1. trigonal TiCs2F6 in #164, ε_biax = +0.75% in the (0001) plane: r2SCAN+rVV10 calculated bandgap 5.51 eV